compound, symmetry, system, functional, remark, result
AlCa3, "Pm-3m, cubic", -, PET-OMat-S (machine-learned potential), -, atomic volume 31.6 Å³ per atom
CSbO3, "R-3m, rhombohedral", at the lattice parameters of CBiO3, HSE06+D3, -, calculated minimum direct band gap 2.537 eV
anatase titania, -, -0.8% uniaxial deformation along [001], GFN1-xTB (tight binding), -, softest optical mode frequency at q = 0 (negative if unstable) -57.52 1/cm
AlPd5, "C2/m, monoclinic", -, optB86b-vdW, -, mean density of states in a window of roughly ±0.2 eV centred on E_F 0.824 states/eV per atom
W2NbTa3C3, "P3m1, trigonal", -, rev-vdW-DF2, -, calculated E_g 0.00 eV
PbRhTiLi, "F-43m, cubic", -, r²SCAN, -, atomic volume 16.1 Å³ per atom
ZnSiN2, I-42d, -, TASK, -, calculated minimum direct band gap 4.526 eV
CdPt3, "Pm-3m, cubic", biaxially strained by -1.6% in the (001) plane, HSE06, -, calculated E_g 0.00 eV
Bi4SnO7, "P-3m1, trigonal", -, r²SCAN+rVV10, without LO-TO splitting, highest phonon wavenumber at q = 0 (without LO–TO splitting) 388 1/cm
W2MoRu, Fm-3m, -, HSE06, -, calculated E_g 0.00 eV
MgCd4O5, I4/m, +2% biaxial strain in the (100) plane, HSE06, -, atomic volume 12.6 Å³ per atom
MgZnSe2, P-4m2, +2.25% shear strain between [100] and [001], PBEsol, without LO-TO splitting, highest phonon wavenumber at q = 0 (without LO–TO splitting) 303 1/cm